DFT results

Q: What does DFT (PBEsol) give for NaCr2O4 (No. 141) (on the lattice of NaMo2O4) (remark: doubtful: the average over energy may be far from the value at the Fermi level itself, and can even change the other way)?
A: The density of states N(E) averaged over approximately E_F ± 0.4 eV is 0.562 states/eV per atom.

Q: What does DFT (PBEsol) give for TaCoAl10 (No. 148)?
A: The density of states N(E) averaged over approximately E_F ± 0.4 eV is 0.353 states/eV per atom.

Task: estimate the PW91 result for ReTe2 (No. 205).
Answer: density of states N(E) averaged over approximately E_F ± 0.4 eV 0.930 states/eV per atom, spin polarization near E_F -39.51 % and maximum spin magnetic moment on a single atom 0.611 Bohr magnetons

Task: estimate the DFT (PBEsol) result for pyrite-type PtBi2 (Pa-3).
Answer: density of states N(E) averaged over approximately E_F ± 0.4 eV 0.408 states/eV per atom

Q: What does DFT (r2SCAN) give for Ga5SbN4As2 (No. 156)?
A: The density of states N(E) averaged over approximately E_F ± 0.4 eV is 0.144 states/eV per atom.

Task: estimate the DFT (PBEsol) result for Fe7Pt8Ni (No. 65).
Answer: density of states N(E) averaged over approximately E_F ± 0.4 eV 0.876 states/eV per atom, spin polarization near E_F -32.98 % and maximum spin magnetic moment on a single atom 2.901 Bohr magnetons

Task: estimate the WC result for HfV3O8 (No. 65).
Answer: density of states N(E) averaged over approximately E_F ± 0.4 eV 0.423 states/eV per atom, spin polarization near E_F 90.99 % and maximum spin magnetic moment on a single atom 0.923 Bohr magnetons

Task: estimate the DFT (LDA) result for W3VS6Se2 (No. 156).
Answer: density of states N(E) averaged over approximately E_F ± 0.4 eV 0.222 states/eV per atom and maximum spin magnetic moment on a single atom 0.006 Bohr magnetons

Q: What does DFT (PBEsol) give for RbZrFeAs2 (I-4m2) (spins alternating (110) planes) (remark: doubtful)?
A: The density of states N(E) averaged over approximately E_F ± 0.4 eV is 0.718 states/eV per atom.

Q: What does DFT (PBEsol) give for Al8BSi5 (No. 166)?
A: The density of states N(E) averaged over approximately E_F ± 0.4 eV is 0.295 states/eV per atom.

Task: estimate the DFT (r2SCAN) result for VO2 (No. 139).
Answer: density of states N(E) averaged over approximately E_F ± 0.4 eV 0.317 states/eV per atom, spin polarization near E_F 97.62 % and maximum spin magnetic moment on a single atom 1.048 Bohr magnetons

Q: What does WC give for Pt4B3 (No. 15) (on the lattice of Ni4B3)?
A: The density of states N(E) averaged over approximately E_F ± 0.4 eV is 0.213 states/eV per atom.

Q: What does SCAN give for Mo6C5 (C2/m)?
A: The density of states N(E) averaged over approximately E_F ± 0.4 eV is 0.413 states/eV per atom.

Task: estimate the DFT (LDA) result for V3WSi8 (No. 71).
Answer: density of states N(E) averaged over approximately E_F ± 0.4 eV 0.378 states/eV per atom

Task: estimate the DFT (PBE) result for NbRu3O8 (No. 65) (+2% biaxial strain in the (100) plane, other dimensions held).
Answer: density of states N(E) averaged over approximately E_F ± 0.4 eV 0.574 states/eV per atom and avg. in-plane stress (+ = tension) 10.13 GPa

Task: estimate the DFT (r2SCAN) result for CoNi3Si8 (No. 65) (+1.6% uniaxial strain along [010]).
Answer: density of states N(E) averaged over approximately E_F ± 0.4 eV 0.161 states/eV per atom, elastic strain energy 1.447 meV atom⁻¹ and uniaxial stress σ (positive in tension) 2.363 GPa